Calculated properties

Calculations on a (103)-oriented surface of Mg₅Se₄S in Immm, orthorhombic with r²SCAN+rVV10 yield a surface energy of 0.7 J/m2.